When cubic CuPdZrMg in F-43m, #216 is calculated with DFT (r2SCAN), the CIE L* is 72, the redness (a*) is 1, the CIE b* is 3 and the chroma (C*_ab) is 3.